| compound | space group | theory | calculated density [g cm⁻³] | formation energy with respect to competing phases [meV per atom] | atomization energy per atom [eV atom⁻¹] |
|---|---|---|---|---|---|
| silver scandium oxide (AgScO$_{2}$) | P6$_{3}$/mmc | PBE | 5.44 | -26 | 5.50 |